Calculated properties

TaNbC2 (tantalum niobium carbide) (P4/mmm), Ta_Nb^× defect, 32-atom supercell, elemental reference states; DFT-PBE (remark: doubtful: it includes the strain energy of another functional's geometry); formation energy -0.12 eV
CsRbZrCl6 (cesium rubidium zirconium chloride) (F-43m), V_Rb^× defect, 36-atom supercell, elemental reference states; PET-OMat-S (machine-learned potential); formation energy 3.72 eV
GeSiO4 (Pmn2_1), Si_Ge^× defect, 48-atom supercell, elemental reference states; DFT-PBE (remark: doubtful: it includes the strain energy of another functional's geometry); formation energy -3.40 eV
barium monoferrite (BaFe2S4), Fe_i^× defect, 28-atom supercell, elemental reference states; SevenNet-0 (machine-learned potential) (remark: doubtful); formation energy 0.04 eV
galena (PbS) (Fm-3m), V_S^× defect, Pb-rich limit, 32-atom supercell; SevenNet-l3i5 (machine-learned potential); formation energy 0.82 eV
MgZnSiO4 (Imma), neutral O vacancy (next to 1 Mg, 2 Si and 1 Zn), 28-atom cell, from the pure elements; DFT-r2SCAN; formation energy 6.09 eV
SrZrN2 (strontium zirconium nitride) (R-3m), V_Zr^× defect, 28-atom supercell, elemental reference states; DFT-PBEsol (remark: doubtful: it includes the strain energy of another functional's geometry); formation energy 11.20 eV
TaNbCN (R3m), neutral Ta-on-Nb antisite, 28-atom cell, from the pure elements; DFT-PBEsol (remark: doubtful: it includes the strain energy of another functional's geometry); formation energy 0.04 eV
CdZn2S3 (P3m1), neutral S vacancy (site 6 of 6), 36-atom cell, from the pure elements; PET-MAD-S 1.6 (machine-learned potential); formation energy 3.71 eV
KCuH3 (potassium copper hydride) (I4/mcm), V_Cu^× defect, 30-atom supercell, elemental reference states; DFT-PBE; formation energy 0.60 eV
Sc2InAl2N5 (scandium indium aluminum nitride) (Cm), V_Al^× defect (6-fold site), 30-atom supercell, elemental reference states; SevenNet-l3i5 (machine-learned potential); formation energy 5.32 eV
SnGe3SSe3 (Pm), neutral Sn-on-Se antisite (next to 3 Ge), 32-atom cell, from the pure elements; DFT-PBE (remark: doubtful: it includes the strain energy of another functional's geometry); formation energy 2.03 eV
Ge11Si3 (P1), neutral Si interstitial, 42-atom cell, Si-rich; DFT-r2SCAN (remark: doubtful: it includes the strain energy of another functional's geometry); formation energy 4.61 eV
MgZnSn2O6 (R3), neutral Sn vacancy (site 2 of 2), 40-atom cell, from the pure elements; DFT-PBE; formation energy 9.94 eV
Zr3Ti2C5 (C2/m), neutral C vacancy (site 1 of 3), 30-atom cell, from the pure elements; DFT-PBE; formation energy 0.53 eV
ScGa2AlO6 (scandium gallium aluminum oxide) (R3), V_Ga^× defect (site 1 of 2), 40-atom supercell, elemental reference states; MACE-MPA-0 (machine-learned potential); formation energy 8.39 eV